NiTa2S4, sheet, at the lattice parameters of LiTa2S4 by DFT-PBEsol -> electronic DOS in a window of about ±0.2 eV centered on the Fermi energy 0.534 states/eV per atom
Fe3Co2Ni (P4/mmm, No. 123), -2.4% (001) biaxial strain by DFT-r2SCAN -> electronic DOS in a window of about ±0.2 eV centered on the Fermi energy 0.826 states/eV per atom, spin polarisation of the electronic states near the Fermi level -66.18 %, maximum local spin moment 3.017 Bohr magnetons
HfRuN2 (P-6m2) by DFT-r2SCAN -> electronic DOS in a window of about ±0.2 eV centered on the Fermi energy 0.591 states/eV per atom, Fermi-surface average of vF 3.070 10⁵ m/s
Cu3Au-type PtNi3 by SCAN -> electronic DOS in a window of about ±0.2 eV centered on the Fermi energy 1.197 states/eV per atom, Fermi-surface average of vF 2.883 10⁵ m/s, spin polarisation of the electronic states near the Fermi level -73.52 %, maximum local spin moment 0.922 Bohr magnetons
Hf2Zr2NbN5 (I4/mmm, No. 139), (110) biaxial strain, ε∥ = +2%, ε⊥ = 0 by DFT-PBE -> electronic DOS in a window of about ±0.2 eV centered on the Fermi energy 0.325 states/eV per atom, strain energy per atom 18.04 meV/atom, mean in-plane stress σ∥ (positive = tensile) 11.87 GPa
WMoP2I2 (P-6m2, No. 187) by rev-vdW-DF2 -> electronic DOS in a window of about ±0.2 eV centered on the Fermi energy 0.681 states/eV per atom
Ti2IrCu (P21/m, No. 11) by rev-vdW-DF2 -> electronic DOS in a window of about ±0.2 eV centered on the Fermi energy 0.893 states/eV per atom
TaNb2C3 (Immm, No. 71), (001) biaxial strain, ε∥ = +1.5%, ε⊥ = 0 by DFT-PBE -> electronic DOS in a window of about ±0.2 eV centered on the Fermi energy 0.355 states/eV per atom, strain energy per atom 11.33 meV/atom, mean in-plane stress σ∥ (positive = tensile) 10.50 GPa
rock-salt hafnium carbide, +1% (001) biaxial strain by DFT-PBEsol -> electronic DOS in a window of about ±0.2 eV centered on the Fermi energy 0.144 states/eV per atom, strain energy per atom 4.359 meV/atom, mean in-plane stress σ∥ (positive = tensile) 5.722 GPa
Pd3Bi2Te2 (R-3m, No. 166) by DFT-PBEsol -> electronic DOS in a window of about ±0.2 eV centered on the Fermi energy 0.408 states/eV per atom, shear modulus (VRH average) 30.87 GPa, aggregate Young's modulus Y (VRH) 82.80 GPa, elastic tensor component C11 120.8 GPa, elastic tensor component C12 56.07 GPa, elastic tensor component C13 71.67 GPa
MnAs (P63/mmc) by DFT-PBEsol -> electronic DOS in a window of about ±0.2 eV centered on the Fermi energy 0.730 states/eV per atom, Fermi-surface average of vF 3.324 10⁵ m/s, spin polarisation of the electronic states near the Fermi level -16.19 %, maximum local spin moment 2.486 Bohr magnetons; vs experimental value: ordered moment = 3.4 μB (NiAs type, for Mn)
W2Ta3 (Fmmm, No. 69), at the lattice parameters of W2Mo3 by DFT (LDA) -> electronic DOS in a window of about ±0.2 eV centered on the Fermi energy 0.726 states/eV per atom
Ba2ZrMoO6 (Fm-3m, No. 225), -2.4% [111] uniaxial strain by DFT (LDA) -> electronic DOS in a window of about ±0.2 eV centered on the Fermi energy 0.373 states/eV per atom, strain energy per atom 5.605 meV/atom, uniaxial stress (+ tensile, − compressive) -5.669 GPa
TaTiNb2Cu4 (P4mm, No. 99) by vdW-DF2 -> electronic DOS in a window of about ±0.2 eV centered on the Fermi energy 1.000 states/eV per atom
Sc3GaC (Pm-3m, No. 221), at the lattice parameters of Sc3SnC by RPBE (remark: doubtful) -> electronic DOS in a window of about ±0.2 eV centered on the Fermi energy 0.166 states/eV per atom
silver oxide (P-3m1, No. 164), at the lattice parameters of Ti2O by DFT-r2SCAN -> electronic DOS in a window of about ±0.2 eV centered on the Fermi energy 0.538 states/eV per atom, Fermi-surface average of vF 4.407 10⁵ m/s
La3Sc3Zn2C2 (P-4m2, No. 115) by DFT-PBEsol -> electronic DOS in a window of about ±0.2 eV centered on the Fermi energy 0.877 states/eV per atom
CdSiAsCl (P3m1), on the lattice of CdSiPCl by rev-vdW-DF2 -> electronic DOS in a window of about ±0.2 eV centered on the Fermi energy 0.330 states/eV per atom
NiWMo2 (Cmm2, No. 35), -0.8% [100] uniaxial strain by DFT-r2SCAN -> electronic DOS in a window of about ±0.2 eV centered on the Fermi energy 0.724 states/eV per atom, Fermi-surface average of vF 4.808 10⁵ m/s
AuLi (Pm-3m, No. 221), at the lattice parameters of PdLi by DFT (LDA) -> electronic DOS in a window of about ±0.2 eV centered on the Fermi energy 0.270 states/eV per atom
Hf2Zr3C5 (R-3m, No. 166), -0.5% (10-10) biaxial strain by RPBE -> electronic DOS in a window of about ±0.2 eV centered on the Fermi energy 0.147 states/eV per atom
ScAg2 (I4/mmm, No. 139) by DFT-PBE -> electronic DOS in a window of about ±0.2 eV centered on the Fermi energy 0.394 states/eV per atom, Fermi-surface average of vF 5.180 10⁵ m/s
Ga4N3As (Pmm2, No. 25), [010]–[100] shear strain: +2.25% by DFT (LDA) -> electronic DOS in a window of about ±0.2 eV centered on the Fermi energy 0.088 states/eV per atom
Ni3ISn2N (R3m, No. 160), -1% [1-100] uniaxial strain by vdW-DF-cx -> electronic DOS in a window of about ±0.2 eV centered on the Fermi energy 0.468 states/eV per atom
Ba2CdGeO5 (Pmm2, No. 25) by DFT-PBE -> electronic DOS in a window of about ±0.2 eV centered on the Fermi energy 0.152 states/eV per atom
TaSiC2 (P63mc), at 5 GPa by DFT-r2SCAN -> electronic DOS in a window of about ±0.2 eV centered on the Fermi energy 0.309 states/eV per atom
FeNi3 (Cmmm, No. 65), at the lattice parameters of PdNi3 by DFT-PBEsol -> electronic DOS in a window of about ±0.2 eV centered on the Fermi energy 1.174 states/eV per atom, Fermi-surface average of vF 2.572 10⁵ m/s, spin polarisation of the electronic states near the Fermi level -72.14 %, maximum local spin moment 2.804 Bohr magnetons, direction-averaged Drude plasma frequency 5.959 eV, (ρλ)_avg over directions 6.652 10⁻¹⁶ Ω m²; vs experimental value: unstrained Fe0.25Ni0.75 (Pm-3m): ordered moment = 3.1 μB (single crystal, for Fe, 300 K, atomically ordered, neutron scattering)
FeBi2SnO6 (Cm, No. 8) by DFT-PBEsol (remark: not the ground state) -> electronic DOS in a window of about ±0.2 eV centered on the Fermi energy 0.277 states/eV per atom, spin polarisation of the electronic states near the Fermi level -79.56 %, maximum local spin moment 3.645 Bohr magnetons
Ir2Pd (I4/mmm), -1% uniaxial strain along [001] by DFT-PBE -> electronic DOS in a window of about ±0.2 eV centered on the Fermi energy 1.312 states/eV per atom, strain energy per atom 0.999 meV/atom, uniaxial stress (+ tensile, − compressive) -2.491 GPa
Mo3NbC3Si (Immm, No. 71), at the lattice parameters of Ta3NbC3Si by DFT-PBE -> electronic DOS in a window of about ±0.2 eV centered on the Fermi energy 0.814 states/eV per atom
LaZnSbS (P4/nmm, No. 129), (100) biaxial strain, ε∥ = -4.5%, ε⊥ = 0 by DFT-PBE -> electronic DOS in a window of about ±0.2 eV centered on the Fermi energy 0.130 states/eV per atom, strain energy per atom 29.96 meV/atom, mean in-plane stress σ∥ (positive = tensile) -4.650 GPa
Ta2TiC3 (Immm, No. 71) by WC -> electronic DOS in a window of about ±0.2 eV centered on the Fermi energy 0.310 states/eV per atom